Simulation summary

At the HSE06 with spin-orbit coupling level, NaHgPO4 (Cmcm) shows a difference between the direct and fundamental band gaps (HSE06+SOC) of 0.37 eV and a HSE06 band gap reduction due to spin-orbit coupling of 0.05 eV.